First-principles data

## orthorhombic tridymite (SiO2) (C2221, orthorhombic)
PBE results
lowest optical phonon at the zone centre (negative if imaginary): 46.88 cm⁻¹
mean electronic relative permittivity: 2.192
long-wavelength refractive index (mean over directions): 1.480
observed: SiO2 (amorphous): electronic permittivity 2.13 (293 K, square of refractive index); SiO2 (amorphous, fused silica glass): refractive index 1.458 (at 589 nm)

## hexagonal WSi2
PBEsol results
lowest optical phonon at the zone centre (negative if imaginary): 154.9 cm⁻¹